DFT results

PET-MAD-S 1.6 (machine-learned potential) predicts that tetragonal LiBe2Ge2 (lithium beryllium germanide) in #129 has a formation energy from the elements of 0.00 eV atom⁻¹.
DFT (LDA) predicts that monoclinic intermetallic Ni3Pd3Sn2 in #6 has a formation energy from the elements of -0.32 eV atom⁻¹.
DFT (PBE) gives ErFe2As2 in P4/nmm a formation energy from the elements of -0.53 eV atom⁻¹.
DFT (PBE) predicts that tetragonal ordered Mg0.5Zn0.5O in #115 has a formation energy from the elements of -2.04 eV atom⁻¹.